Calculated properties

amorphous In-Zn-O with In:Zn = 1:1, O atom (neighbours Zn at 1.98 Å (which has 4 O), In at 2.18 Å (6 O), In at 2.19 Å (5 O), Zn at 2.29 Å (4 O); 2.3 Å from the defect) at interstitial H (charge 0; as H on metal; nearest metals Zn at 1.7 Å, Zn at 1.8 Å, In at 3.0 Å, In at 3.1 Å and Zn at 3.2 Å) / r²SCAN (remark: a learned potential made the glass; the structure isn't a minimum in HSE06; this form is never the stable one in HSE06) / s-orbital spin population in the atom's PAW sphere: 0.004 electrons / p spin population ρ$_p$ inside the atom's PAW sphere: 0.120 electrons
low-density a-InGaZnO$_4$ (ρ = 5.24 g/cm³), In atom (neighbours O at 2.08, 2.10, 2.12, 2.13 and 2.14 Å; nearest metal In at 3.23 Å; 4.66 Å from the defect) at an O vacancy (charge +1; the missing O was bonded to 2 In, 1 Ga and 1 Zn; nearest metals Ga at 1.8 Å, Zn at 2.3 Å, In at 2.4 Å, In at 3.1 Å and Ga at 3.7 Å) / HSE06 on r2SCAN geometries (remark: a learned potential made the glass; this form is never the stable one in HSE06) / s-orbital spin population in the atom's PAW sphere: 0.005 electrons / p spin population ρ$_p$ inside the atom's PAW sphere: 0.002 electrons / on-site d spin population (PAW sphere): 0.001 electrons
amorphous Ga-Zn-O with Ga:Zn = 5:1, O atom (neighbours Ga at 1.84 Å (which has 3 O), Ga at 1.87 Å (4 O), Ga at 1.94 Å (5 O); 2.93 Å from the defect) at an O vacancy holding one H (charge 0; as H on metal; the missing O was bonded to 2 Ga and 1 Zn; nearest metals Ga at 1.7 Å, Ga at 1.8 Å, Zn at 2.4 Å, Ga at 2.9 Å and Ga at 3.1 Å) / HSE06 on r2SCAN geometries (remark: a learned potential made the glass; this form is never the stable one in HSE06) / s-orbital spin population in the atom's PAW sphere: 0.005 electrons / p spin population ρ$_p$ inside the atom's PAW sphere: 0.054 electrons
a-In–Ga–Zn–O with cation ratio In:Ga:Zn = 3:2:1, Ga atom (neighbours O at 1.83, 1.90, 1.95 and 2.32 Å; nearest metal Zn at 2.48 Å; 1.93 Å from the defect) with the most spin in its sphere at an O vacancy (charge +1; the missing O was bonded to 1 In, 1 Ga and 2 Zn; nearest metals Ga at 1.9 Å, Zn at 2.2 Å, Zn at 2.2 Å, In at 2.4 Å and In at 3.5 Å) / r²SCAN (remark: a learned potential made the glass; it may ionize in a larger cell; this form is never the stable one in HSE06) / s-orbital spin population in the atom's PAW sphere: 0.063 electrons / p spin population ρ$_p$ inside the atom's PAW sphere: 0.079 electrons / on-site d spin population (PAW sphere): 0.016 electrons
a-In–Ga–Zn–O with cation ratio In:Ga:Zn = 2:1:3, O atom (neighbours In at 2.05 Å (which has 3 O), In at 2.14 Å (5 O), In at 2.18 Å (6 O); 3.24 Å from the defect) at an O vacancy (charge +1; the missing O was bonded to 2 In and 2 Zn; nearest metals In at 1.9 Å, Zn at 2.1 Å, In at 2.4 Å, Zn at 2.5 Å and Zn at 3.5 Å) / HSE06 on r2SCAN geometries (remark: a learned potential made the glass; this form is never the stable one in HSE06) / s-orbital spin population in the atom's PAW sphere: 0.005 electrons / p spin population ρ$_p$ inside the atom's PAW sphere: 0.056 electrons
a-In–Ga–Zn–O with cation ratio In:Ga:Zn = 1:4:1, O atom (neighbours Ga at 1.87 Å (which has 4 O), Zn at 2.18 Å (4 O), Ga at 2.23 Å (4 O), In at 2.25 Å (6 O); 2.93 Å from the defect) at an O vacancy (charge +1; the missing O was bonded to 1 Ga and 2 Zn; nearest metals Zn at 1.6 Å, Ga at 2.0 Å, Zn at 2.2 Å, Ga at 3.2 Å and In at 3.6 Å) / LAK on r2SCAN geometries (remark: a learned potential made the glass; this form is never the stable one in HSE06) / s-orbital spin population in the atom's PAW sphere: 0.004 electrons / p spin population ρ$_p$ inside the atom's PAW sphere: 0.057 electrons
amorphous Ga-Zn-O with Ga:Zn = 2:1, Ga atom (neighbours O at 1.85, 1.85 and 1.95 Å; nearest metal Ga at 3.12 Å; 1.79 Å from the defect) with the most spin in its sphere at an O vacancy (charge +1; the missing O was bonded to 2 Ga and 1 Zn; nearest metals Ga at 1.8 Å, Zn at 2.4 Å, Ga at 3.0 Å, Ga at 3.1 Å and Ga at 3.2 Å) / r²SCAN (remark: a learned potential made the glass; this form is never the stable one in HSE06) / s-orbital spin population in the atom's PAW sphere: 0.172 electrons / p spin population ρ$_p$ inside the atom's PAW sphere: 0.134 electrons / on-site d spin population (PAW sphere): 0.001 electrons
a-In–Ga–Zn–O with cation ratio In:Ga:Zn = 1:1:2, In atom (neighbours O at 2.06, 2.10, 2.11, 2.17 and 2.17 Å; nearest metal Zn at 3.07 Å; 4.1 Å from the defect) at an O vacancy (charge +1; the missing O was bonded to 3 In and 1 Zn; nearest metals In at 2.0 Å, Zn at 2.0 Å, In at 2.4 Å, In at 2.8 Å and Zn at 3.7 Å) / r²SCAN (remark: a learned potential made the glass; this form is never the stable one in HSE06) / s-orbital spin population in the atom's PAW sphere: 0.006 electrons / p spin population ρ$_p$ inside the atom's PAW sphere: 0.002 electrons / on-site d spin population (PAW sphere): 0.001 electrons
a-In–Ga–Zn–O with cation ratio In:Ga:Zn = 5:1:6, Zn atom (neighbours O at 1.87, 1.91 and 2.07 Å; nearest metal Ga at 2.79 Å; 1.74 Å from the defect) at an O vacancy (charge +1; the missing O was bonded to 1 In, 1 Ga and 1 Zn; nearest metals Zn at 1.7 Å, Ga at 1.9 Å, In at 2.7 Å, Zn at 3.3 Å and Zn at 3.3 Å) / r²SCAN (remark: a learned potential made the glass; it may ionize in a larger cell; this form is never the stable one in HSE06) / s-orbital spin population in the atom's PAW sphere: 0.028 electrons / p spin population ρ$_p$ inside the atom's PAW sphere: 0.041 electrons / on-site d spin population (PAW sphere): 0.016 electrons
amorphous In-Ga-O with In:Ga = 1:5, Ga atom (neighbours O at 1.83, 1.85, 1.88 and 1.90 Å; nearest metal Ga at 3.05 Å; 4.72 Å from the defect) at an O vacancy (charge +1; the missing O was bonded to 3 Ga; nearest metals Ga at 1.7 Å, Ga at 1.9 Å, Ga at 2.3 Å, In at 3.5 Å and Ga at 3.7 Å) / r²SCAN (remark: a learned potential made the glass; this form is never the stable one in HSE06) / s-orbital spin population in the atom's PAW sphere: 0.002 electrons / p spin population ρ$_p$ inside the atom's PAW sphere: 0.003 electrons / on-site d spin population (PAW sphere): 0.001 electrons
a-In–Ga–Zn–O with cation ratio In:Ga:Zn = 4:1:1, In atom (neighbours O at 2.07, 2.08, 2.12, 2.24 and 2.34 Å; nearest metal Zn at 3.00 Å; 2.47 Å from the defect) at an O vacancy holding one H (charge 0; as H on metal; the missing O was bonded to 2 In, 1 Ga and 1 Zn; nearest metals Zn at 1.9 Å, In at 1.9 Å, Zn at 2.7 Å, In at 2.7 Å and In at 3.5 Å) / r²SCAN (remark: a learned potential made the glass; it may ionize in a larger cell; this form is never the stable one in HSE06) / s-orbital spin population in the atom's PAW sphere: 0.002 electrons / p spin population ρ$_p$ inside the atom's PAW sphere: 0.002 electrons / on-site d spin population (PAW sphere): 0.001 electrons
amorphous Ga$_2$O$_3$ (a-Ga$_2$O$_3$), H atom (neighbours Ga at 1.62 Å (which has 4 O), Ga at 2.13 Å (3 O); nearest O at 2.60 and 2.74 Å) at an O vacancy holding one H (charge 0; as H on metal; the missing O was bonded to 3 Ga; nearest metals Ga at 1.8 Å, Ga at 2.0 Å, Ga at 2.2 Å, Ga at 3.2 Å and Ga at 3.3 Å) / r²SCAN (remark: a learned potential made the glass; this form is never the stable one in HSE06) / s-orbital spin population in the atom's PAW sphere: 0.010 electrons
a-In–Ga–Zn–O with cation ratio In:Ga:Zn = 1:2:1, O atom (neighbours Zn at 1.91 Å (which has 4 O), Ga at 1.94 Å (4 O), Zn at 2.14 Å (5 O), In at 2.15 Å (6 O); 3.27 Å from the defect) at an O vacancy holding two H (charge +1; as H2; the missing O was bonded to 1 In, 1 Ga and 1 Zn; nearest metals Ga at 2.0 Å, Zn at 2.0 Å, In at 2.9 Å, Ga at 3.1 Å and Ga at 3.2 Å) / r²SCAN (remark: a learned potential made the glass; this form is never the stable one in HSE06) / s-orbital spin population in the atom's PAW sphere: 0.003 electrons / p spin population ρ$_p$ inside the atom's PAW sphere: 0.039 electrons
amorphous In-Ga-Zn oxide (In:Ga:Zn = 1:3:2), O atom (neighbours Ga at 1.81 Å (which has 4 O), Ga at 1.84 Å (4 O), Zn at 1.97 Å (4 O); 2.55 Å from the defect) at interstitial H (charge 0; as H on metal; nearest metals Zn at 1.7 Å, Ga at 2.8 Å, Ga at 2.8 Å, Zn at 3.0 Å and Zn at 3.1 Å) / r²SCAN (remark: a learned potential made the glass; the structure isn't a minimum in HSE06; this form is never the stable one in HSE06) / s-orbital spin population in the atom's PAW sphere: 0.006 electrons / p spin population ρ$_p$ inside the atom's PAW sphere: 0.046 electrons
amorphous Ga-Zn-O with Ga:Zn = 1:1, H atom (neighbours Zn at 1.78 Å (which has 3 O), Zn at 1.80 Å (3 O); nearest O at 2.45 and 2.48 Å; H at 1.52 Å) at an O vacancy holding two H (charge +1; as two H on metals; the missing O was bonded to 2 Ga and 1 Zn; nearest metals Ga at 2.0 Å, Zn at 2.0 Å, Ga at 2.4 Å, Zn at 3.1 Å and Ga at 3.2 Å) / HSE06 on r2SCAN geometries (remark: a learned potential made the glass; the structure isn't a minimum in HSE06; this form is never the stable one in HSE06) / s-orbital spin population in the atom's PAW sphere: 0.122 electrons
a-In–Ga–Zn–O with cation ratio In:Ga:Zn = 2:2:1, Zn atom (neighbours O at 1.95, 1.95, 1.97 and 2.06 Å; H at 2.03 Å; nearest metal Zn at 2.92 Å; 2.03 Å from the defect) at interstitial H (charge 0; as H on metal; nearest metals Zn at 2.0 Å, Zn at 2.1 Å, Ga at 2.8 Å, Zn at 2.9 Å and Ga at 3.0 Å) / r²SCAN (remark: a learned potential made the glass; this form is never the stable one in HSE06) / s-orbital spin population in the atom's PAW sphere: -0.008 electrons / p spin population ρ$_p$ inside the atom's PAW sphere: -0.005 electrons / on-site d spin population (PAW sphere): 0.028 electrons
a-In–Ga–Zn–O with cation ratio In:Ga:Zn = 2:3:1, In atom (neighbours O at 2.12, 2.14, 2.23 and 2.36 Å; H at 2.03 Å; nearest metal Ga at 2.90 Å; 1.84 Å from the defect) at an O vacancy holding one H (charge 0; as H on metal; the missing O was bonded to 1 In and 2 Ga; nearest metals In at 1.8 Å, Ga at 1.9 Å, Ga at 2.4 Å, Zn at 2.8 Å and In at 3.0 Å) / LAK on r2SCAN geometries (remark: a learned potential made the glass; this form is never the stable one in HSE06) / s-orbital spin population in the atom's PAW sphere: 0.032 electrons / p spin population ρ$_p$ inside the atom's PAW sphere: 0.028 electrons / on-site d spin population (PAW sphere): 0.009 electrons
amorphous In-Ga oxide (In:Ga = 1:1), O atom (neighbours In at 2.11 Å (which has 7 O), In at 2.13 Å (5 O), In at 2.17 Å (4 O), In at 2.27 Å (7 O); 2.96 Å from the defect) at an O vacancy (charge +1; the missing O was bonded to 3 In and 1 Ga; nearest metals In at 2.1 Å, In at 2.2 Å, In at 2.5 Å, Ga at 3.2 Å and Ga at 3.2 Å) / r²SCAN (remark: a learned potential made the glass; this form is never the stable one in HSE06) / s-orbital spin population in the atom's PAW sphere: 0.008 electrons / p spin population ρ$_p$ inside the atom's PAW sphere: 0.055 electrons
amorphous In-Zn-O with In:Zn = 1:5, In atom (neighbours O at 2.07, 2.10, 2.12, 2.21 and 2.27 Å; nearest metal Zn at 2.98 Å; 4.36 Å from the defect) at interstitial H (charge 0; as H on metal; nearest metals Zn at 1.7 Å, Zn at 1.8 Å, Zn at 2.9 Å, Zn at 3.2 Å and Zn at 3.2 Å) / r²SCAN (remark: a learned potential made the glass; this form is never the stable one in HSE06) / s-orbital spin population in the atom's PAW sphere: -0.001 electrons / p spin population ρ$_p$ inside the atom's PAW sphere: 0.000 electrons / on-site d spin population (PAW sphere): 0.001 electrons
a-In–Ga–Zn–O with cation ratio In:Ga:Zn = 2:1:2, Ga atom (neighbours O at 1.91, 1.93, 2.03 and 2.04 Å; H at 1.75 Å; nearest metal In at 2.95 Å; 1.58 Å from the defect) at an O vacancy holding one H (charge 0; as H on metal; the missing O was bonded to 2 In and 1 Ga; nearest metals Ga at 1.6 Å, In at 1.8 Å, In at 3.2 Å, Ga at 3.2 Å and Zn at 3.5 Å) / HSE06 on r2SCAN geometries (remark: a learned potential made the glass; this form is never the stable one in HSE06) / s-orbital spin population in the atom's PAW sphere: -0.002 electrons / p spin population ρ$_p$ inside the atom's PAW sphere: 0.010 electrons / on-site d spin population (PAW sphere): 0.013 electrons
a-In–Ga–Zn–O with cation ratio In:Ga:Zn = 1:3:6, O atom (neighbours Zn at 1.93 Å (which has 3 O), Zn at 1.95 Å (4 O), Zn at 2.00 Å (4 O), Zn at 2.00 Å (5 O); 2.51 Å from the defect) at interstitial H (charge 0; as H on metal; nearest metals Zn at 1.7 Å, Zn at 1.7 Å, Ga at 2.8 Å, Zn at 2.8 Å and Zn at 3.1 Å) / r²SCAN (remark: a learned potential made the glass; the structure isn't a minimum in HSE06; this form is never the stable one in HSE06) / s-orbital spin population in the atom's PAW sphere: 0.003 electrons / p spin population ρ$_p$ inside the atom's PAW sphere: 0.091 electrons
amorphous In-Zn-O with In:Zn = 2:1, H atom (neighbours In at 1.87 Å (which has 5 O), In at 2.11 Å (5 O); nearest O at 2.40 and 2.50 Å) at an O vacancy holding one H (charge 0; as H on metal; the missing O was bonded to 4 In; nearest metals In at 2.0 Å, In at 2.2 Å, In at 2.2 Å, In at 2.7 Å and Zn at 3.6 Å) / r²SCAN (remark: a learned potential made the glass; it may ionize in a larger cell; this form is never the stable one in HSE06) / s-orbital spin population in the atom's PAW sphere: 0.008 electrons
amorphous Ga-Zn-O with Ga:Zn = 1:5, Zn atom (neighbours O at 1.91, 1.95 and 2.06 Å; nearest metal Zn at 2.55 Å; 2.67 Å from the defect) with the most spin in its sphere at an O vacancy holding one H (charge 0; as H on metal; the missing O was bonded to 1 Ga and 2 Zn; nearest metals Ga at 1.6 Å, Zn at 2.1 Å, Zn at 2.9 Å, Zn at 3.1 Å and Zn at 3.5 Å) / LAK on r2SCAN geometries (remark: a learned potential made the glass; this form is never the stable one in HSE06) / s-orbital spin population in the atom's PAW sphere: 0.079 electrons / p spin population ρ$_p$ inside the atom's PAW sphere: 0.076 electrons / on-site d spin population (PAW sphere): -0.004 electrons
a-In–Ga–Zn–O with cation ratio In:Ga:Zn = 5:1:3, O atom (neighbours In at 2.11 Å (which has 5 O), In at 2.14 Å (5 O), In at 2.14 Å (5 O); 2.38 Å from the defect) at an O vacancy (charge +1; the missing O was bonded to 3 In and 1 Zn; nearest metals Zn at 1.8 Å, In at 2.1 Å, In at 2.2 Å, In at 2.8 Å and Zn at 3.0 Å) / LAK on r2SCAN geometries (remark: a learned potential made the glass; it may ionize in a larger cell; this form is never the stable one in HSE06) / s-orbital spin population in the atom's PAW sphere: 0.007 electrons / p spin population ρ$_p$ inside the atom's PAW sphere: 0.034 electrons